GaAlO3 (R3m), sheet, 3 layers; SevenNet-0+D3(BJ) (machine-learned potential); cleavage energy: 1.22 J/m2